Simulation summary

r²SCAN+rVV10 and r²SCAN run on orthorhombic GeS [Pnma, No. 62] finished: α_e = 0.509, stabilisation energy of the electron polaron = 19 meV, polaronic electron mass = 0.35 m_e, Fröhlich α (holes) = 0.807, hole polaron binding energy = 30 meV, hole-polaron mass m_pol = 1.3 m_e
r²SCAN run on B20 PtAl finished: ħω_p = 2.9 eV, root mean square electron velocity on the Fermi surface = 0.60 ×10⁶ m/s, ω_log = 15 meV, Allen–Dynes root-mean-square phonon frequency ω_2 = 21 meV, electron-phonon coupling constant λ times mean square phonon energy = 68 meV², median phonon energy weighted by α²F(ω)/ω = 13 meV